First-principles data

Within r2SCAN meta-GGA, interstitial O in amorphous InGaZnO4 (cooled at 3 K/ps) (charge 0, as a peroxide ion, with O bonded to Ga at 1.98 Å, In at 2.13 Å, and O bonded to Zn at 2.01 Å, In at 2.23 Å) (remark: a learned potential made the glass) is found to have a r(O–O) of 1.485 Å, a highest harmonic LVM wavenumber of the defect in a rigid host of 876 cm⁻¹ and an average Bader effective charge of the O in question of -0.72 e.